DFT results

* SrAu9Al2 [I41/amd, #141]: r²SCAN absorption of a small sphere in water (400 to 700 nm) 31 μm²/μm³, absorption of a small sphere in water (700 to 1350 nm) 2.2 μm²/μm³
* Hf8Pd3In [P4/mmm, #123]: r²SCAN absorption of a small sphere in water (400 to 700 nm) 13 μm²/μm³, absorption of a small sphere in water (700 to 1350 nm) 4.7 μm²/μm³
* Ca3AgGa [Cmcm, #63]: r²SCAN absorption of a small sphere in water (400 to 700 nm) 42 μm²/μm³, absorption of a small sphere in water (700 to 1350 nm) 5.8 μm²/μm³
* Ni2FeSi [P4/mmm, #123]: r²SCAN absorption of a small sphere in water (400 to 700 nm) 13 μm²/μm³, absorption of a small sphere in water (700 to 1350 nm) 3.2 μm²/μm³
* La2Rh5P2 [P4/mmm]: r²SCAN absorption of a small sphere in water (400 to 700 nm) 18 μm²/μm³, absorption of a small sphere in water (700 to 1350 nm) 4.2 μm²/μm³
* Ni4Rh3 [I4/mmm, #139]: r²SCAN absorption of a small sphere in water (400 to 700 nm) 10 μm²/μm³, absorption of a small sphere in water (700 to 1350 nm) 2.4 μm²/μm³
* Ca2Cu2Zn [C2/c, #15]: r²SCAN absorption of a small sphere in water (400 to 700 nm) 34 μm²/μm³, absorption of a small sphere in water (700 to 1350 nm) 3.8 μm²/μm³
* Sc4IrAl3 [Pmmm, #47]: r²SCAN absorption of a small sphere in water (400 to 700 nm) 14 μm²/μm³, absorption of a small sphere in water (700 to 1350 nm) 3.7 μm²/μm³
* Ag3GeS4 [I-42m, #121]: r²SCAN absorption of a small sphere in water (400 to 700 nm) 5.0 μm²/μm³, absorption of a small sphere in water (700 to 1350 nm) 17 μm²/μm³
* Nb3Ge [I-4]: r²SCAN absorption of a small sphere in water (400 to 700 nm) 12 μm²/μm³, absorption of a small sphere in water (700 to 1350 nm) 4.0 μm²/μm³
* CuMg3O4 [Pm-3m, #221]: r²SCAN absorption of a small sphere in water (400 to 700 nm) 8.5 μm²/μm³, absorption of a small sphere in water (700 to 1350 nm) 44 μm²/μm³
* Ba2AgAl [R3m]: r2SCAN+rVV10 absorption of a small sphere in water (400 to 700 nm) 50 μm²/μm³, absorption of a small sphere in water (700 to 1350 nm) 6.7 μm²/μm³
* Nb12IrIn3 [Pmmm]: r²SCAN absorption of a small sphere in water (400 to 700 nm) 12 μm²/μm³, absorption of a small sphere in water (700 to 1350 nm) 3.6 μm²/μm³
* ordered Zr1.5Ti0.5Cu [P4mm, #99]: r²SCAN absorption of a small sphere in water (400 to 700 nm) 14 μm²/μm³, absorption of a small sphere in water (700 to 1350 nm) 4.2 μm²/μm³
* Mn3Pt [I4/mmm]: r²SCAN absorption of a small sphere in water (400 to 700 nm) 12 μm²/μm³, absorption of a small sphere in water (700 to 1350 nm) 5.6 μm²/μm³
* YZr5 [Cm, #8]: r²SCAN absorption of a small sphere in water (400 to 700 nm) 12 μm²/μm³, absorption of a small sphere in water (700 to 1350 nm) 4.2 μm²/μm³